| Formula | Case | Theory | Remark | Minimum bond distance r$_{min}$(O–Zr) [Å] | d$_{max}$(O–Zr) [Å] | Surface–adsorbate O–Hf bond length [Å] |
|---|---|---|---|---|---|---|
| monoclinic ZrO$_{2}$($\bar{1}$11) hydroxylated to 4.5 bridged OH groups/nm² | surface O atom (bonded to 3 Zr, and to Hf of the adsorbate; 0.8 Å below the adsorbate-free surface's top heavy atom) beside intact adsorbed HfCp(NMe2)3, surface coverage 0.75 nm⁻² | r²SCAN+rVV10 | partly dissociated, with a bond stretched by over 18%; at best metastable, as a reacted form is lower; a bond of the surface opens | 2.20 | 2.32 | 2.34 |